First-principles data

formula  system  method  remark  mean N-Ni ICOHP (added N bonded to 3 Al and 2 Ni, with at least one of those over 0.6 Å above it) [eV]  mean N-Ni bond order ICOBI (added N bonded to 3 Al and 2 Ni, with at least one of those over 0.6 Å above it)  mean N-Al ICOHP (added N bonded to 3 Al and 2 Ni, with at least one of those over 0.6 Å above it) [eV]  mean N-Al bond order ICOBI (added N bonded to 3 Al and 2 Ni, with at least one of those over 0.6 Å above it)
N adsorbed on clean NiAl(110), coverage 17.3 nm⁻²  0.92 nm² cell  r2SCAN+rVV10  a rebuilt layer, which a real surface needn't reach; from a provisional projection  -2.43  0.34  -4.80  0.50